Calculated properties

[DD-r2SCAN] 4H-SiC (P63mc), interstitial Au, net spin 1 μB at charge +2 and 0 μB at charge +1, in a metastable form at charge +1 (remark: from an extrapolated curve; such barriers missed their lab check, and real ones can be far lower): classical capture barrier from the configuration-coordinate curves (hole capture at charge +1) = 0.08 eV
[PBEsol ΔSCF on r2SCAN+rVV10 geometries] bare Co(0001) slab, Si atom (in SiH; bonded to H, and to 3 Co of the surface) of reacted SiH2I2 (split into SiH (on Co), H (on Co) and 2 × I (on Co)), adsorbate coverage of 1.19 per nm² (remark: its lab check passed, but had no case like this; other products may be lower): core-level Si 2p3/2 binding energy (from the Fermi level, calibrated to one measured line) = 99.14 eV
[r2SCAN ΔSCF on HSE06 geometries] HfO2/SiO2 on Si(001) (model 2), Hf atom (bonded to 7 O at 2.00 to 2.41 Å; 0.5 Å into the amorphous SiO2 from the SiO2/HfO2 interface nearest the channel's upper face) in a stack (remark: atoms' shifts narrowly missed their lab check; one small model of the interface; a final state kept from drawing electrons into an empty level; the frozen core made Hf's shifts 21% too large in test molecules; includes this model's interface dipole): core-level Hf 4f binding-energy shift (relative to the mean line inside the amorphous HfO2) = 1.06 eV
[B2GP-PLYP-D3(BJ)//ωB97X-D3(BJ)] gaseous RuOCl, name: chlorooxoruthenium (remark: not checked against measurements; spin-contaminated): anion vertical detachment energy = 3.59 eV
[HSE06 on r2SCAN geometries] a-Ga2O3, O atom (bonded to 3 Ga; to 4 Ga without the defect; 3.57 Å from the defect) at interstitial H (charge +1; as a hydroxyl; nearest metals Ga at 2.4 Å, Ga at 2.5 Å, Ga at 2.7 Å, Ga at 3.1 Å and Ga at 3.3 Å) (remark: such values missed their lab check; a learned potential made the glass; includes a lasting rearrangement of the glass): quadrupole coupling C_Q of ¹⁷O = 5.28 MHz
[ωB97M-V/SMD//B3LYP-D4] second intermediate in the aqueous cleavage of the Si-N bond of Si(OH)-NH at a corner of the cage Si4(NH)6, whose other corners bear H (a cluster model of silicon nitride) by F⁻, 3 further explicit waters, etchant at 1 mol/L, associative path; at this point: adduct: Si-N Wiberg bond order (bond to the leaving group) = 0.40, intrinsic atomic orbital charge on the central Si = 1.80 e, intrinsic atomic orbital charge on the leaving N = -0.98 e, Si-F Wiberg bond order (new bond) = 0.49
[r2SCAN+rVV10] wurtzite Al0.75Sc0.25N co-doped with Ca (8.33% of cation sites) and Ti (8.33% of cation sites), cell and ions relaxed to zero stress, single Al28Sc12Ti4Ca4N48 SQS cell (remark: the same calculation in HSE06 missed its lab check): computed band gap (counting any defect levels) = 1.93 eV
[RPBE-D3//r2SCAN+rVV10] HF on α-quartz SiO2(0001) with a surface F density of 9.7 nm⁻², undissociated, 0.70 molecules/nm² (remark: not checked against measurements): adsorption energy (negative if bound) = -0.18 eV